ZrV2Ga2 [I4/mmm]
functional: r2SCAN
crystal density: 6.77 g cm⁻³